OH-terminated α-cristobalite SiO2(101), 4.9 single SiOH/nm², reaction O-Si(OEt)3* + O3 → O-Si(OEt)2(OCHMe-OOOH)* (oxidant's insertion; following O-H* + Si(OEt)4 → O-Si(OEt)3* + EtOH; the grafted Si is bonded to one O of the surface), 1.63 nm² supercell / r²SCAN+rVV10 / zero-point energy correction to the activation energy from the adsorbed state: -0.16 eV / zero-point energy correction to the transition-state energy relative to the separated reactants: -0.14 eV / zero-point energy correction to the adsorption energy before reaction: 0.02 eV / zero-point vibrational energy (ZPVE) correction to the reaction energy of the product relative to the separated reactants: 0.13 eV
(0001)-oriented β-Si3N4 capped with F and NH at respective areal densities of 6.0 and 6.0 per nm², etch step (*N)SiF3 + CH3F(g) → *N(CH3) + SiF4(g) (CH3F breaking the last Si-N back bond; once the site has reacted with 2 HF), cell area 1.50 nm² / r²SCAN+rVV10 / ZPE correction to the activation energy from the adsorbed state: -0.06 eV / ZPE correction to the transition-state energy relative to the separated reactants: -0.02 eV / ZPE correction to the reactant adsorption energy: 0.04 eV / ZPE(separated products) − ZPE(separated reactants): 0.04 eV